gas-phase protolysis Co(tmeda)Cl2 + HI → Co(tmeda)ClI + HCl, tmeda: tetramethylethylenediamine
functional: ωB97M-V//ωB97X-D3(BJ)
remark: this method missed its lab check on transition metals' reaction enthalpies
enthalpy of reaction at 298 K: -14.5 kJ/mol
free enthalpy of reaction Δ_rG at 100 °C and 1 bar: -14.1 kJ/mol
free enthalpy of reaction Δ_rG at 200 °C and 1 bar: -13.7 kJ/mol
free enthalpy of reaction Δ_rG at 300 °C and 1 bar: -13.4 kJ/mol
free enthalpy of reaction Δ_rG at 400 °C and 1 bar: -12.9 kJ/mol

Sn in place of one Nb atom 4.1 Å below the Si-terminated NbSi2(10-12) surface
functional: r2SCAN+rVV10 on rescaled rev-vdW-DF2 geometries
remark: the same calculation in rev-vdW-DF2 missed its lab check on pure metals
substitutional energy of Sn at the Nb site (reference states: crystalline α-Sn and Nb): 4.91 eV

in-layer Ga interstitial in free-standing GaS monolayer
functional: r2SCAN+rVV10 with spin–orbit coupling
remark: the same atoms are lower as another defect; such values missed their lab check
(0/+1) defect level above the top of the valence band: 1.38 eV
(0/+1) defect level below the bottom of the conduction band: 1.43 eV
absolute (+1/0) transition level (vacuum level = 0): -5.11 eV
(-1/0) defect level above the top of the valence band: 2.00 eV
(-1/0) defect level below the bottom of the conduction band: 0.80 eV
absolute (0/-1) transition level (vacuum level = 0): -4.49 eV

TaC (space group Fm-3m), interstitial Cl (Cl_i) diffusion, Cl on the C site with that atom kicked out in the ground state, at the highest saddle point for 3D diffusion, where Cl has 4 C and 3 Ta neighbors
functional: r²SCAN
Cl Bader charge: -0.63 e
Bader atomic volume of chlorine: 11.4 Å³

the aqueous cleavage of the Si-O bond of Si(CH3)(OH)2-OSiH3 (a cluster model of a low-k organosilicate) by water, 3 further explicit waters, in pure water, associative path
functional: ωB97M-V/SMD//B3LYP-D4
remark: this method missed its lab check
gas-phase electronic energy term in the Gibbs free energy barrier ΔG‡ at 25 °C: 41.6 kJ/mol
implicit solvation contribution to the free energy barrier at 25 °C: 1.3 kJ/mol
ΔZPE‡ at 25 °C: 14.8 kJ/mol
thermal enthalpy correction to ΔG‡ (excluding ZPE) at 25 °C: -6.0 kJ/mol
−TΔS‡ at 25 °C: 56.9 kJ/mol

zinc-blende-type AlN alloyed with La at a cation fraction of 25%, σ = 0, single SQS configuration, Al36La12N48
functional: r2SCAN+rVV10
remark: not checked against measurements
energy relative to the wurtzite phase: 154.0 meV per formula unit

ZrCl4 adsorbed on hydroxylated rutile SnO2(110), with 4.7 terminal OH and 4.7 bridging OH per nm², coverage 0.78 × 10¹⁴ cm⁻², molecular state
functional: RPBE-D3//r2SCAN+rVV10
remark: not checked against measurements; depends on the slab's thickness
energy of adsorption, negative when adsorption is favorable: -1.25 eV

gaseous Mo(NtBu)H⁻, triplet, anion of: (tert-butylimido)hydridomolybdenum
functional: B2GP-PLYP-D3(BJ)//ωB97X-D3(BJ)
remark: a ground state's spin is unsure; spin-contaminated
electronic energy of the quintet relative to the triplet: 0.20 eV